DFT results

LiCuAl2Te4 (I-4) | r2SCAN meta-GGA (remark: doubtful) | effective mass of electrons 0.20 m_0
Cu2ZnI3Cl (Cm) | GFN1-xTB (tight binding) (remark: doubtful) | effective mass of electrons 0.30 m_0
tetragonal InAgSiSe4 (I-4) | MS1 | effective mass of electrons 0.21 m_0
monoclinic VAlO4 (P2/c) | AM05 | effective mass of electrons 1.76 m_0
orthorhombic Sr2BaO3 (Cmcm) | DFT-LDA | effective mass of electrons 0.68 m_0
orthorhombic Al3BAs2P2 (Fmm2) | HISS | effective mass of electrons 0.32 m_0
triclinic Pb3ZrSr4O12 (P-1) | GGA-PBEsol | effective mass of electrons 0.58 m_0
BaPb2Te3 (P-3m1) | GGA-PBEsol | effective mass of electrons 0.17 m_0
cubic AlNaCs2Br6 (Fm-3m) | HSE06 hybrid DFT | effective mass of electrons 0.35 m_0
CsPbBiI6 (P312) | GGA-PBEsol | effective mass of electrons 0.57 m_0
TiGeN2O (Cc) | OFR2 (remark: doubtful) | effective mass of electrons 2.16 m_0
orthorhombic NbTa2Na3O9 (Cmmm) | r2SCAN meta-GGA | effective mass of electrons 0.44 m_0
NaLiCu2S2 (Imm2) | GGA-PBEsol | effective mass of electrons 0.14 m_0
orthorhombic BiMgCa2As (Cmc2_1) | r2SCAN meta-GGA | effective mass of electrons 0.34 m_0
monoclinic LaBaBS4 (C2/m) | r2SCAN meta-GGA | effective mass of electrons 0.91 m_0
trigonal Sr2CaAs2 (P-3m1) | GGA-PBEsol | effective mass of electrons 0.40 m_0
orthorhombic CdCaF4 (Pmmn), 2/2 SL | AK13 | effective mass of electrons 0.86 m_0
monoclinic Au3KCs2Br6 (C2/m) | r2SCAN meta-GGA | effective mass of electrons 0.61 m_0
monoclinic ZnMgCd4Se5Te (Cm) | r2SCAN-L | effective mass of electrons 0.12 m_0
CsNO2 (Cm) | r2SCAN meta-GGA (remark: doubtful) | effective mass of electrons 5.80 m_0
triclinic HfSe2Cl2 (P-1) | HLE17 (remark: doubtful) | effective mass of electrons 2.86 m_0
In3AsS2Se4 (Cm) | HSE06+D3(BJ) | effective mass of electrons 0.43 m_0
monoclinic Zn2MgSe3 (Cm) | GGA-PBEsol | effective mass of electrons 0.12 m_0
monoclinic GaHg2CuSe3S (Cm) | HISS+SOC | effective mass of electrons 0.10 m_0
Sc2O2S (P-3m1) | GGA-PBEsol | effective mass of electrons 0.78 m_0
tetragonal ZnAg2Cl4 (I-42m) | HSE06 hybrid DFT | effective mass of electrons 0.40 m_0
triclinic BiInK2I5Br (P1) | r2SCAN meta-GGA | effective mass of electrons 0.46 m_0
tetragonal HfAg2MgTe4 (I-42m) | r2SCAN meta-GGA (remark: doubtful) | effective mass of electrons 0.74 m_0
orthorhombic ZnMgSi2O6 (I222) | DFT-LDA | effective mass of electrons 0.50 m_0
monoclinic Cu4Si2S4TeSe (Cm) | PBEsol+D3(BJ) (remark: doubtful) | effective mass of electrons 0.30 m_0
monoclinic AlInO3 (C2/m) | r2SCAN+D3(BJ) | effective mass of electrons 0.30 m_0
LaYO2H2 (P-4m2), 1 + 1 superlattice | HSE06 hybrid DFT | effective mass of electrons 0.59 m_0